Relaxed structures from a DFT study of interstitial B at the prismatic ⟨a⟩ edge dislocation in Co (P63/mmc)

They can include metastable forms and reference structures, such as a clean host or a free molecule. Learned potentials proposed many of the starting structures, and made any amorphous part.

The defect in the dipole's cell (BCo648, net moment 1071.2 μB), relaxed in RPBE with the first 418 atoms held:
649
Lattice="34.2018 0 0 1.196 26.1624 0 0 0 8.156" pbc="T T T"
Co 28.325 1.156 0.001
Co 30.947 1.248 0.001
Co 15.282 1.448 0.001
Co 33.582 1.363 0.001
Co 2.027 1.491 0.001
Co 4.681 1.609 0.001
Co 12.645 1.569 0.001
Co 7.336 1.68 0.001
Co 10.004 1.654 0.001
Co 24.433 3.286 0.001
Co 27.003 3.29 0.001
Co 29.584 3.343 0.001
Co 19.279 3.416 0.001
Co 32.184 3.433 0.001
Co 0.604 3.548 0.001
Co 16.681 3.523 0.001
Co 14.055 3.643 0.001
Co 3.256 3.677 0.001
Co 5.948 3.788 0.001
Co 8.689 3.794 0.001
Co 11.393 3.764 0.001
Co 20.625 5.539 0.001
Co 23.17 5.476 0.001
Co 25.712 5.454 0
Co 28.258 5.478 0
Co 30.814 5.542 0
Co 18.069 5.632 0.001
Co 33.387 5.639 0
Co 15.489 5.74 0.001
Co 1.791 5.756 0
Co 4.462 5.893 0
Co 12.86 5.859 0.001
Co 7.307 5.96 0.001
Co 10.089 5.976 0.001
Co 24.451 7.643 0
Co 26.961 7.641 0
Co 21.945 7.691 0.001
Co 29.471 7.686 0
Co 19.448 7.778 0.001
Co 31.973 7.774 0
Co 16.964 7.889 0.001
Co 34.456 7.896 0.001
Co 14.511 8.026 0.001
Co 2.693 8.055 0.001
Co 12.108 8.194 0.001
Co 5.075 8.252 0.001
Co 7.418 8.374 0.002
Co 9.756 8.363 0.001
Co 25.699 9.824 0
Co 28.177 9.848 0
Co 30.647 9.928 0
Co 33.101 10.05 0.001
Co 18.301 10.056 0.001
Co 1.332 10.203 0.001
Co 15.864 10.191 0.001
Co 13.442 10.341 0.001
Co 3.75 10.373 0.001
Co 6.172 10.517 0.001
Co 11.025 10.488 0.001
Co 8.597 10.565 0.001
Co 31.811 12.207 0.001
Co 34.24 12.359 0.001
Co 2.466 12.515 0.001
Co 14.72 12.501 0.001
Co 4.905 12.645 0.001
Co 12.286 12.629 0.001
Co 7.365 12.718 0.001
Co 9.833 12.71 0.001
Co 32.974 14.515 0.001
Co 1.202 14.665 0.001
Co 3.648 14.791 0.001
Co 13.531 14.785 0.001
Co 6.114 14.875 0.001
Co 8.594 14.902 0.001
Co 11.071 14.87 0.001
Co 34.119 16.813 0.001
Co 2.369 16.935 0.001
Co 4.845 17.024 0.001
Co 12.322 17.026 0.001
Co 7.337 17.072 0.001
Co 9.833 17.072 0.001
Co 1.031 19.062 0.001
Co 3.535 19.158 0.001
Co 6.054 19.223 0.001
Co 8.577 19.248 0.001
Co 11.097 19.229 0.001
Co 33.781 21.149 0.001
Co 2.163 21.256 0.001
Co 4.732 21.344 0.001
Co 7.291 21.399 0.001
Co 9.845 21.406 0.001
Co 12.396 21.365 0.001
Co 34.966 23.315 0.001
Co 3.377 23.429 0.001
Co 5.975 23.517 0.001
Co 11.141 23.542 0.001
Co 8.561 23.56 0.001
Co 33.546 25.354 0.001
Co 1.986 25.481 0.001
Co 4.62 25.599 0.001
Co 12.473 25.646 0.001
Co 7.243 25.683 0.001
Co 9.857 25.705 0.001
Co 29.657 0.562 2.04
Co 32.291 0.679 2.04
Co 0.731 0.806 2.04
Co 3.376 0.924 2.04
Co 13.939 0.867 2.04
Co 6.025 1.021 2.04
Co 8.662 1.047 2.04
Co 11.309 0.97 2.04
Co 28.304 2.644 2.04
Co 30.901 2.732 2.04
Co 17.96 2.802 2.04
Co 33.513 2.845 2.04
Co 15.352 2.922 2.04
Co 1.942 2.969 2.04
Co 12.724 3.042 2.04
Co 4.597 3.087 2.04
Co 10.064 3.137 2.04
Co 7.308 3.195 2.04
Co 21.884 4.802 2.04
Co 24.435 4.759 2.039
Co 26.988 4.764 2.04
Co 29.547 4.817 2.04
Co 19.329 4.884 2.04
Co 32.116 4.905 2.04
Co 0.498 5.011 2.04
Co 16.766 4.986 2.04
Co 3.113 5.12 2.04
Co 14.178 5.092 2.04
Co 5.794 5.2 2.04
Co 8.76 5.176 2.04
Co 11.54 5.184 2.04
Co 23.183 6.936 2.039
Co 25.704 6.915 2.039
Co 28.227 6.94 2.039
Co 20.671 6.998 2.04
Co 30.746 7.003 2.039
Co 18.172 7.089 2.04
Co 33.251 7.098 2.04
Co 1.523 7.213 2.04
Co 15.695 7.195 2.04
Co 3.937 7.349 2.04
Co 13.263 7.314 2.04
Co 10.896 7.438 2.04
Co 6.281 7.463 2.041
Co 8.582 7.479 2.041
Co 21.96 9.141 2.04
Co 24.448 9.093 2.039
Co 26.944 9.091 2.039
Co 29.437 9.137 2.039
Co 19.489 9.227 2.04
Co 31.914 9.225 2.04
Co 17.037 9.339 2.04
Co 34.367 9.346 2.04
Co 2.593 9.495 2.04
Co 14.605 9.47 2.04
Co 12.192 9.616 2.04
Co 5.001 9.655 2.04
Co 9.791 9.741 2.04
Co 7.399 9.761 2.041
Co 30.635 11.369 2.039
Co 33.081 11.494 2.04
Co 1.31 11.644 2.04
Co 15.879 11.634 2.04
Co 3.734 11.798 2.04
Co 13.454 11.774 2.04
Co 6.161 11.919 2.04
Co 11.028 11.897 2.04
Co 8.596 11.958 2.04
Co 31.818 13.644 2.04
Co 34.246 13.8 2.04
Co 14.705 13.942 2.04
Co 2.472 13.952 2.04
Co 4.911 14.076 2.04
Co 7.362 14.142 2.04
Co 9.819 14.136 2.04
Co 12.267 14.062 2.04
Co 32.952 15.956 2.04
Co 1.183 16.109 2.04
Co 3.635 16.233 2.04
Co 6.105 16.314 2.04
Co 8.584 16.34 2.04
Co 11.061 16.309 2.04
Co 34.029 18.263 2.04
Co 2.308 18.386 2.04
Co 4.811 18.475 2.04
Co 7.321 18.523 2.04
Co 9.83 18.522 2.04
Co 12.336 18.475 2.04
Co 35.093 20.521 2.04
Co 3.465 20.619 2.04
Co 6.022 20.685 2.04
Co 8.568 20.71 2.04
Co 11.11 20.689 2.04
Co 33.674 22.612 2.04
Co 2.094 22.727 2.04
Co 4.695 22.818 2.04
Co 12.416 22.836 2.04
Co 7.276 22.873 2.04
Co 9.846 22.879 2.04
Co 32.25 24.669 2.04
Co 34.897 24.797 2.04
Co 3.33 24.912 2.04
Co 5.953 25.005 2.04
Co 8.555 25.049 2.04
Co 11.148 25.03 2.04
Co 13.756 24.95 2.04
Co 28.325 1.156 4.079
Co 30.947 1.248 4.079
Co 15.282 1.448 4.079
Co 33.582 1.363 4.079
Co 2.027 1.491 4.079
Co 4.681 1.609 4.079
Co 12.645 1.569 4.079
Co 7.336 1.68 4.079
Co 10.004 1.654 4.079
Co 24.433 3.286 4.079
Co 27.003 3.29 4.079
Co 29.584 3.343 4.079
Co 19.279 3.416 4.079
Co 32.184 3.433 4.079
Co 0.604 3.548 4.078
Co 16.681 3.523 4.079
Co 14.055 3.643 4.079
Co 3.256 3.677 4.079
Co 5.948 3.788 4.079
Co 8.689 3.794 4.079
Co 11.393 3.764 4.079
Co 20.625 5.539 4.079
Co 23.17 5.476 4.079
Co 25.712 5.454 4.078
Co 28.258 5.478 4.078
Co 30.814 5.542 4.078
Co 18.069 5.632 4.079
Co 33.387 5.639 4.078
Co 15.489 5.74 4.079
Co 1.791 5.756 4.078
Co 4.462 5.893 4.078
Co 12.86 5.859 4.079
Co 7.307 5.96 4.079
Co 10.089 5.976 4.079
Co 24.451 7.643 4.078
Co 26.961 7.641 4.078
Co 21.945 7.691 4.079
Co 29.471 7.686 4.078
Co 19.448 7.778 4.079
Co 31.973 7.774 4.078
Co 16.964 7.889 4.079
Co 34.456 7.897 4.079
Co 14.511 8.026 4.079
Co 2.693 8.055 4.079
Co 12.108 8.194 4.079
Co 5.075 8.252 4.079
Co 7.418 8.374 4.08
Co 9.756 8.363 4.079
Co 25.699 9.824 4.078
Co 28.177 9.848 4.078
Co 30.647 9.928 4.078
Co 33.101 10.05 4.079
Co 18.301 10.056 4.079
Co 1.332 10.203 4.079
Co 15.864 10.191 4.079
Co 13.442 10.341 4.079
Co 3.75 10.373 4.079
Co 6.172 10.517 4.079
Co 11.025 10.488 4.079
Co 8.597 10.565 4.079
Co 31.811 12.207 4.079
Co 34.24 12.359 4.079
Co 2.466 12.515 4.079
Co 14.72 12.501 4.079
Co 4.905 12.645 4.079
Co 12.286 12.629 4.079
Co 7.365 12.718 4.079
Co 9.833 12.71 4.079
Co 32.974 14.515 4.079
Co 1.202 14.665 4.079
Co 3.648 14.791 4.079
Co 13.531 14.785 4.079
Co 6.114 14.875 4.079
Co 8.594 14.902 4.079
Co 11.071 14.87 4.079
Co 34.119 16.813 4.079
Co 2.369 16.935 4.079
Co 4.845 17.024 4.079
Co 12.322 17.026 4.079
Co 7.337 17.072 4.079
Co 9.833 17.072 4.079
Co 1.031 19.062 4.079
Co 3.535 19.158 4.079
Co 6.054 19.223 4.079
Co 8.577 19.248 4.079
Co 11.097 19.229 4.079
Co 33.781 21.149 4.079
Co 2.163 21.256 4.079
Co 4.732 21.344 4.079
Co 7.291 21.399 4.079
Co 9.845 21.406 4.079
Co 12.396 21.365 4.079
Co 34.966 23.315 4.079
Co 3.377 23.429 4.079
Co 5.975 23.517 4.079
Co 11.141 23.542 4.079
Co 8.561 23.56 4.079
Co 33.546 25.354 4.079
Co 1.986 25.481 4.079
Co 4.62 25.599 4.079
Co 12.473 25.646 4.079
Co 7.243 25.683 4.079
Co 9.857 25.705 4.079
Co 29.657 0.562 6.118
Co 32.291 0.679 6.118
Co 0.731 0.806 6.118
Co 3.376 0.924 6.118
Co 13.939 0.867 6.118
Co 6.025 1.021 6.118
Co 8.662 1.047 6.118
Co 11.309 0.97 6.118
Co 28.304 2.644 6.118
Co 30.901 2.732 6.118
Co 17.96 2.802 6.118
Co 33.513 2.845 6.118
Co 15.352 2.922 6.118
Co 1.942 2.969 6.118
Co 12.724 3.042 6.118
Co 4.597 3.087 6.118
Co 10.064 3.137 6.118
Co 7.308 3.195 6.118
Co 21.884 4.802 6.118
Co 24.435 4.759 6.117
Co 26.988 4.764 6.118
Co 29.547 4.817 6.118
Co 19.329 4.884 6.118
Co 32.116 4.905 6.118
Co 0.498 5.011 6.118
Co 16.766 4.986 6.118
Co 3.113 5.12 6.118
Co 14.178 5.092 6.118
Co 5.794 5.2 6.118
Co 8.76 5.176 6.118
Co 11.54 5.184 6.118
Co 23.183 6.936 6.117
Co 25.704 6.915 6.117
Co 28.227 6.94 6.117
Co 20.671 6.998 6.118
Co 30.746 7.003 6.117
Co 18.172 7.089 6.118
Co 33.251 7.098 6.118
Co 1.523 7.213 6.118
Co 15.695 7.195 6.118
Co 3.937 7.349 6.118
Co 13.263 7.314 6.118
Co 10.896 7.438 6.118
Co 6.281 7.463 6.119
Co 8.582 7.479 6.119
Co 21.96 9.141 6.118
Co 24.448 9.093 6.117
Co 26.944 9.091 6.117
Co 29.437 9.137 6.117
Co 19.489 9.227 6.118
Co 31.914 9.225 6.118
Co 17.037 9.339 6.118
Co 34.367 9.346 6.118
Co 2.593 9.495 6.118
Co 14.605 9.47 6.118
Co 12.192 9.616 6.118
Co 5.001 9.655 6.118
Co 9.791 9.741 6.118
Co 7.399 9.761 6.119
Co 30.635 11.369 6.117
Co 33.081 11.494 6.118
Co 1.31 11.644 6.118
Co 15.879 11.634 6.118
Co 3.734 11.798 6.118
Co 13.454 11.774 6.118
Co 6.161 11.919 6.118
Co 11.028 11.897 6.118
Co 8.596 11.958 6.118
Co 31.818 13.644 6.118
Co 34.246 13.8 6.118
Co 14.705 13.942 6.118
Co 2.472 13.952 6.118
Co 4.911 14.076 6.118
Co 7.362 14.142 6.118
Co 9.819 14.136 6.118
Co 12.267 14.062 6.118
Co 32.952 15.956 6.118
Co 1.183 16.109 6.118
Co 3.635 16.233 6.118
Co 6.105 16.314 6.118
Co 8.584 16.34 6.118
Co 11.061 16.309 6.118
Co 34.029 18.263 6.118
Co 2.308 18.386 6.118
Co 4.811 18.475 6.118
Co 7.321 18.523 6.118
Co 9.83 18.522 6.118
Co 12.336 18.475 6.118
Co 35.093 20.521 6.118
Co 3.465 20.619 6.118
Co 6.022 20.685 6.118
Co 8.568 20.71 6.118
Co 11.11 20.689 6.118
Co 33.674 22.612 6.118
Co 2.094 22.727 6.118
Co 4.695 22.818 6.118
Co 12.416 22.836 6.118
Co 7.276 22.873 6.118
Co 9.846 22.879 6.118
Co 32.25 24.669 6.118
Co 34.897 24.797 6.118
Co 3.33 24.912 6.118
Co 5.953 25.005 6.118
Co 8.555 25.049 6.118
Co 11.148 25.03 6.118
Co 13.756 24.95 6.118
Co 23.133 1.116 0.001
Co 25.714 1.109 0.001
Co 20.546 1.19 0.001
Co 17.927 1.314 0.001
Co 21.864 3.323 0.001
Co 20.754 9.934 0.001
Co 23.222 9.854 0
Co 24.465 12.025 0
Co 26.922 12.024 0
Co 22.014 12.092 0.001
Co 29.372 12.091 -0.001
Co 19.577 12.214 0.002
Co 17.147 12.358 0.002
Co 25.685 14.207 -0.001
Co 23.248 14.252 -0.001
Co 20.821 14.374 0.003
Co 30.548 14.369 0
Co 18.398 14.524 0.001
Co 15.97 14.665 0.002
Co 22.069 16.526 0.008
Co 29.273 16.522 0
Co 31.686 16.664 0.001
Co 17.23 16.827 0.002
Co 14.785 16.941 0.002
Co 27.966 18.705 0.004
Co 20.963 18.824 0.015
Co 32.755 18.938 0
Co 18.545 18.976 0.002
Co 16.084 19.085 0.002
Co 13.6 19.174 0.002
Co 25.973 20.968 0.012
Co 28.615 20.971 0.011
Co 31.215 21.043 0.004
Co 20.053 21.069 0.021
Co 17.48 21.194 0.007
Co 14.935 21.295 0.002
Co 24.313 22.866 0.011
Co 27.112 23.045 0.004
Co 29.745 23.108 0.002
Co 18.919 23.247 0
Co 32.355 23.203 0.002
Co 16.309 23.378 0.002
Co 13.721 23.476 0.002
Co 23.02 25.124 0.002
Co 28.299 25.179 0.003
Co 30.927 25.257 0.003
Co 17.717 25.427 0.002
Co 15.086 25.552 0.002
Co 25.652 18.669 0.065
Co 24.418 0.432 2.04
Co 21.821 0.477 2.04
Co 27.037 0.491 2.04
Co 19.207 0.6 2.04
Co 16.575 0.747 2.04
Co 23.136 2.608 2.04
Co 25.712 2.599 2.04
Co 20.557 2.68 2.04
Co 23.213 11.293 2.039
Co 25.691 11.262 2.039
Co 28.17 11.29 2.039
Co 20.75 11.375 2.04
Co 18.307 11.495 2.04
Co 24.446 13.45 2.039
Co 26.916 13.449 2.039
Co 21.989 13.527 2.039
Co 29.375 13.522 2.039
Co 19.553 13.656 2.04
Co 17.128 13.8 2.04
Co 25.665 15.599 2.039
Co 23.238 15.66 2.039
Co 28.099 15.655 2.039
Co 20.817 15.814 2.04
Co 30.522 15.795 2.04
Co 18.399 15.97 2.04
Co 15.968 16.109 2.04
Co 13.521 16.224 2.04
Co 24.465 17.802 2.039
Co 26.827 17.76 2.039
Co 29.176 17.931 2.04
Co 22.135 17.961 2.039
Co 19.732 18.131 2.04
Co 31.574 18.103 2.04
Co 17.291 18.275 2.04
Co 14.819 18.388 2.04
Co 27.167 20.134 2.04
Co 24.322 20.241 2.039
Co 21.393 20.306 2.039
Co 29.892 20.259 2.04
Co 18.757 20.423 2.04
Co 32.516 20.39 2.04
Co 16.191 20.537 2.04
Co 13.648 20.63 2.04
Co 22.902 22.327 2.04
Co 25.72 22.35 2.04
Co 28.402 22.376 2.04
Co 20.214 22.529 2.04
Co 31.051 22.481 2.04
Co 17.591 22.653 2.04
Co 14.996 22.758 2.04
Co 24.307 24.437 2.04
Co 26.981 24.497 2.04
Co 21.66 24.558 2.04
Co 29.62 24.563 2.04
Co 19.003 24.722 2.04
Co 16.372 24.851 2.04
Co 25.652 18.669 4.013
Co 23.133 1.116 4.079
Co 25.714 1.109 4.079
Co 20.546 1.19 4.079
Co 17.927 1.314 4.08
Co 21.864 3.323 4.079
Co 20.754 9.934 4.079
Co 23.222 9.853 4.078
Co 24.465 12.025 4.079
Co 26.922 12.024 4.079
Co 22.014 12.092 4.078
Co 29.372 12.091 4.079
Co 19.577 12.214 4.078
Co 17.147 12.358 4.079
Co 25.685 14.207 4.079
Co 23.248 14.252 4.079
Co 28.119 14.255 4.08
Co 20.82 14.374 4.077
Co 30.548 14.369 4.079
Co 18.398 14.524 4.078
Co 15.97 14.665 4.079
Co 24.475 16.401 4.081
Co 26.87 16.416 4.091
Co 22.069 16.526 4.071
Co 29.273 16.522 4.079
Co 19.656 16.684 4.081
Co 31.686 16.664 4.079
Co 17.23 16.827 4.078
Co 14.785 16.941 4.079
Co 23.347 18.684 4.109
Co 27.966 18.705 4.075
Co 20.963 18.824 4.064
Co 30.33 18.815 4.085
Co 32.755 18.938 4.08
Co 18.545 18.976 4.078
Co 16.084 19.085 4.078
Co 13.6 19.174 4.078
Co 22.696 20.894 4.148
Co 25.972 20.968 4.067
Co 28.614 20.971 4.069
Co 31.215 21.043 4.076
Co 20.052 21.069 4.059
Co 17.48 21.194 4.074
Co 14.935 21.295 4.078
Co 24.313 22.866 4.068
Co 27.112 23.045 4.076
Co 21.579 23.077 4.082
Co 29.745 23.108 4.078
Co 18.919 23.247 4.08
Co 32.355 23.203 4.078
Co 16.309 23.378 4.078
Co 13.721 23.476 4.078
Co 23.02 25.124 4.077
Co 25.624 25.08 4.081
Co 28.299 25.179 4.077
Co 20.37 25.272 4.082
Co 30.927 25.257 4.077
Co 17.717 25.427 4.079
Co 15.086 25.552 4.078
Co 24.415 0.435 6.118
Co 21.82 0.472 6.118
Co 27.043 0.5 6.118
Co 19.211 0.596 6.118
Co 16.574 0.747 6.118
Co 23.135 2.607 6.118
Co 25.71 2.599 6.118
Co 20.557 2.679 6.118
Co 23.213 11.292 6.117
Co 25.691 11.264 6.117
Co 28.169 11.293 6.117
Co 20.749 11.373 6.118
Co 18.305 11.492 6.118
Co 21.986 13.519 6.117
Co 24.446 13.453 6.117
Co 26.913 13.456 6.117
Co 29.371 13.529 6.117
Co 19.546 13.643 6.118
Co 17.125 13.796 6.118
Co 25.649 15.617 6.117
Co 23.216 15.656 6.117
Co 28.085 15.676 6.117
Co 20.792 15.785 6.118
Co 30.515 15.801 6.118
Co 18.381 15.96 6.118
Co 15.958 16.106 6.118
Co 13.517 16.223 6.118
Co 24.413 17.808 6.117
Co 26.756 17.84 6.117
Co 22.022 17.896 6.117
Co 29.146 17.945 6.118
Co 19.671 18.127 6.118
Co 31.565 18.103 6.118
Co 17.26 18.271 6.118
Co 14.808 18.387 6.118
B 22.988 19.698 6.118
Co 24.845 20.188 6.118
Co 27.354 20.186 6.118
Co 21.118 20.259 6.118
Co 29.932 20.271 6.118
Co 18.674 20.435 6.118
Co 32.525 20.39 6.118
Co 16.166 20.541 6.118
Co 13.641 20.631 6.118
Co 22.941 22.271 6.118
Co 25.766 22.419 6.118
Co 28.438 22.409 6.118
Co 20.198 22.532 6.118
Co 31.063 22.487 6.118
Co 17.575 22.661 6.118
Co 14.99 22.76 6.118
Co 24.292 24.425 6.118
Co 21.674 24.533 6.118
Co 26.999 24.522 6.118
Co 29.634 24.576 6.118
Co 19 24.727 6.118
Co 16.368 24.855 6.118
Co 26.87 16.416 8.143
Co 23.348 18.684 8.126
Co 22.695 20.894 8.088
Co 28.119 14.255 8.155
Co 24.475 16.401 8.153
Co 19.656 16.684 8.154
Co 30.331 18.815 8.151
Co 21.579 23.077 8.154
Co 25.624 25.08 8.154
Co 20.37 25.272 8.154

The defect in the perfect supercell (BCo256, net moment 421.6 μB), relaxed in RPBE with the first 40 atoms held:
257
Lattice="20.1267 0 0 10.0633 17.4302 0 0 0 8.156" pbc="T T T"
Co 8.805 3.631 0
Co 8.805 7.989 0
Co 12.579 10.168 0
Co 25.159 10.168 0
Co 16.353 12.346 0
Co 18.869 12.346 0
Co 21.385 12.346 0
Co 17.611 14.525 0
Co 20.127 14.525 0
Co 18.869 16.704 0
Co 8.805 0.726 2.039
Co 8.805 5.084 2.039
Co 7.548 7.263 2.039
Co 10.063 7.263 2.039
Co 6.29 9.441 2.039
Co 8.805 9.441 2.039
Co 11.321 9.441 2.039
Co 15.095 11.62 2.039
Co 22.643 11.62 2.039
Co 18.869 13.799 2.039
Co 8.805 3.631 4.078
Co 8.805 7.989 4.078
Co 12.579 10.168 4.078
Co 25.159 10.168 4.078
Co 16.353 12.346 4.078
Co 18.869 12.346 4.078
Co 21.385 12.346 4.078
Co 17.611 14.525 4.078
Co 20.127 14.525 4.078
Co 18.869 16.704 4.078
Co 8.805 0.726 6.117
Co 8.805 5.084 6.117
Co 7.548 7.263 6.117
Co 10.063 7.263 6.117
Co 6.29 9.441 6.117
Co 8.805 9.441 6.117
Co 11.321 9.441 6.117
Co 15.095 11.62 6.117
Co 22.643 11.62 6.117
Co 18.869 13.799 6.117
Co 2.53 1.457 0.007
Co 5.04 1.454 0.001
Co 7.551 1.454 0
Co 10.063 1.454 0
Co 12.574 1.454 0.001
Co 15.084 1.457 0.007
Co 6.296 3.635 -0.001
Co 11.317 3.635 -0.001
Co 7.551 5.812 -0.001
Co 10.063 5.813 0
Co 17.604 5.82 0.007
Co 20.137 5.82 0.007
Co 6.294 7.991 -0.001
Co 11.32 7.991 0
Co 13.834 7.994 0
Co 16.35 7.995 0.001
Co 18.871 7.994 0.001
Co 21.391 7.996 0.001
Co 23.907 7.994 -0.001
Co 7.55 10.167 0
Co 10.065 10.166 0
Co 15.095 10.17 0
Co 17.611 10.17 0
Co 20.128 10.17 0.001
Co 22.645 10.171 0
Co 11.324 12.342 -0.001
Co 13.839 12.345 0
Co 23.902 12.346 0
Co 26.417 12.341 -0.001
Co 12.584 14.52 0.001
Co 15.098 14.524 0
Co 22.642 14.524 0.001
Co 25.157 14.52 0.001
Co 11.326 16.694 0.007
Co 13.842 16.703 0.001
Co 16.357 16.704 0
Co 21.383 16.704 0.001
Co 23.898 16.703 0.001
Co 26.414 16.693 0.007
Co 18.866 0.622 1.953
Co 1.281 0.713 2.038
Co 3.784 0.721 2.04
Co 6.294 0.722 2.039
Co 11.313 0.722 2.039
Co 13.823 0.721 2.04
Co 16.326 0.712 2.038
Co 2.542 2.909 2.039
Co 5.043 2.904 2.039
Co 7.548 2.904 2.038
Co 10.058 2.904 2.039
Co 12.564 2.903 2.038
Co 15.065 2.908 2.039
Co 17.518 2.956 1.954
Co 20.216 2.957 1.953
Co 3.781 5.088 2.037
Co 6.293 5.085 2.038
Co 11.316 5.084 2.039
Co 13.827 5.087 2.037
Co 16.334 5.104 2.039
Co 18.867 5.111 2.037
Co 21.401 5.105 2.039
Co 5.034 7.265 2.038
Co 12.574 7.264 2.039
Co 15.087 7.273 2.039
Co 17.607 7.274 2.04
Co 20.127 7.274 2.04
Co 22.648 7.273 2.039
Co 13.834 9.443 2.039
Co 16.35 9.447 2.039
Co 18.866 9.447 2.039
Co 21.384 9.448 2.039
Co 23.9 9.443 2.039
Co 7.546 11.615 2.039
Co 10.063 11.615 2.039
Co 12.58 11.617 2.039
Co 17.61 11.622 2.039
Co 20.125 11.621 2.039
Co 25.155 11.617 2.039
Co 8.804 13.789 2.037
Co 11.326 13.787 2.039
Co 13.841 13.794 2.039
Co 16.354 13.797 2.039
Co 21.381 13.796 2.039
Co 23.893 13.794 2.039
Co 26.408 13.787 2.039
Co 10.072 15.951 2.039
Co 12.587 15.969 2.04
Co 15.098 15.973 2.039
Co 17.611 15.975 2.039
Co 20.122 15.975 2.039
Co 22.635 15.973 2.039
Co 25.146 15.969 2.04
Co 27.662 15.951 2.039
B 18.868 2.179 3.059
Co 15.068 1.449 4.078
Co 2.545 1.45 4.078
Co 5.046 1.454 4.078
Co 7.552 1.454 4.078
Co 10.062 1.454 4.078
Co 12.567 1.454 4.078
Co 3.787 3.637 4.077
Co 6.297 3.635 4.078
Co 11.316 3.636 4.078
Co 13.826 3.637 4.077
Co 16.33 3.645 4.078
Co 21.41 3.646 4.078
Co 5.039 5.815 4.078
Co 7.551 5.812 4.078
Co 10.063 5.813 4.078
Co 12.575 5.814 4.078
Co 15.087 5.819 4.077
Co 17.602 5.837 4.078
Co 20.139 5.838 4.078
Co 22.654 5.819 4.077
Co 6.294 7.991 4.078
Co 11.32 7.991 4.078
Co 13.833 7.994 4.078
Co 16.348 8.001 4.078
Co 18.87 7.999 4.08
Co 21.394 8.001 4.078
Co 23.908 7.994 4.078
Co 7.55 10.166 4.078
Co 10.064 10.166 4.078
Co 15.094 10.171 4.078
Co 17.611 10.173 4.078
Co 20.129 10.172 4.078
Co 22.646 10.171 4.078
Co 8.808 12.341 4.078
Co 11.324 12.341 4.078
Co 13.839 12.344 4.078
Co 23.901 12.345 4.078
Co 26.417 12.34 4.078
Co 10.068 14.514 4.077
Co 12.587 14.515 4.078
Co 15.1 14.523 4.078
Co 22.64 14.523 4.079
Co 25.154 14.514 4.078
Co 27.673 14.514 4.077
Co 11.341 16.683 4.078
Co 13.847 16.7 4.08
Co 16.358 16.703 4.079
Co 21.381 16.703 4.079
Co 23.892 16.7 4.08
Co 26.399 16.683 4.079
Co 28.933 16.677 4.08
Co 17.52 1.4 4.164
Co 20.219 1.403 4.163
Co 18.871 3.736 4.163
Co 1.285 0.708 6.144
Co 3.784 0.722 6.12
Co 6.294 0.723 6.118
Co 11.314 0.723 6.118
Co 13.822 0.721 6.12
Co 16.32 0.708 6.145
Co 18.867 0.708 6.128
Co 2.526 2.901 6.11
Co 5.037 2.903 6.116
Co 7.547 2.904 6.117
Co 10.059 2.904 6.117
Co 12.57 2.903 6.116
Co 15.081 2.901 6.11
Co 17.594 2.913 6.128
Co 20.14 2.913 6.129
Co 3.776 5.085 6.116
Co 6.291 5.084 6.117
Co 11.317 5.083 6.117
Co 13.832 5.085 6.116
Co 16.347 5.095 6.11
Co 18.866 5.118 6.145
Co 21.386 5.095 6.11
Co 5.032 7.263 6.117
Co 12.576 7.263 6.117
Co 15.09 7.268 6.116
Co 17.606 7.274 6.12
Co 20.128 7.275 6.12
Co 22.644 7.268 6.116
Co 13.835 9.443 6.117
Co 16.35 9.446 6.117
Co 18.867 9.447 6.118
Co 21.384 9.447 6.118
Co 23.9 9.442 6.117
Co 7.546 11.617 6.117
Co 10.062 11.617 6.117
Co 12.579 11.618 6.117
Co 17.61 11.622 6.118
Co 20.125 11.621 6.117
Co 25.156 11.617 6.117
Co 8.804 13.795 6.116
Co 11.324 13.792 6.116
Co 13.84 13.794 6.117
Co 16.354 13.797 6.117
Co 21.381 13.796 6.118
Co 23.894 13.795 6.118
Co 26.41 13.792 6.116
Co 10.07 15.968 6.11
Co 12.586 15.968 6.12
Co 15.098 15.973 6.118
Co 17.611 15.975 6.117
Co 20.123 15.975 6.118
Co 22.634 15.973 6.119
Co 25.147 15.968 6.12
Co 27.663 15.968 6.11
Co 17.597 1.445 8.143
Co 20.143 1.445 8.145
Co 16.325 3.65 8.128
Co 18.87 3.65 8.144
Co 21.416 3.65 8.128
Co 28.934 16.671 8.128
Co 3.788 3.636 8.153
Co 13.826 3.636 8.152
Co 5.04 5.815 8.155
Co 12.575 5.815 8.155
Co 15.087 5.82 8.152
Co 22.654 5.82 8.152
Co 8.808 12.341 8.155
Co 10.068 14.514 8.153
Co 27.673 14.514 8.153
